At the DFT (PBE) level, ordered ZrTa₀.₅Nb₀.₅N₂ in No. 187 shows a lowest zone-centre optic mode frequency (negative when imaginary) of 91.22 cm^-1. According to DFT (PBEsol), trigonal Te in No. 152 ((0001)-plane biaxial strain: +1%) has a lowest zone-centre optic mode frequency (negative when imaginary) of 83.01 cm^-1.